Simulation summary

formula & symmetry & system & functional & remark & vacuum work function [eV] & experiment \\
\hline
SnGe (001) surface & Pmma, No. 51 & H-passivated thin film, t = 18.5 Å & PBEsol & - & 4.4 & - \\
Co2GeSi & P21 & (100) surface, 4.5 Å film & PW91 & - & 4.4 & - \\
PtCu$_{3}$ (100) surface & P2/m, No. 10 & 8.4 Å thin film & PBEsol & - & 4.8 & - \\
L10-ordered MnGa (110) surface & - & 9.6 Å thin film & r2SCAN & - & 4.6 & - \\
indium (10$\bar{1}$1) surface & R$\bar{3}$m, No. 166 & 11.5 Å thin film & RPBE & - & 3.6 & In (I4/mmm): work function 4.2 eV \\
RuCuAl2 & Cmme & (110) surface, 4.3 Å film & PBEsol & - & 4.7 & - \\
AlCu (11$\bar{2}$0) surface & P$\bar{6}$m2, No. 187 & 6.9 Å thin film & vdW-DF-cx & - & 4.1 & - \\
VFe$_{2}$Co (110) surface & P4/mmm, No. 123 & 8.1 Å thin film & PBEsol & doubtful & 4.9 & - \\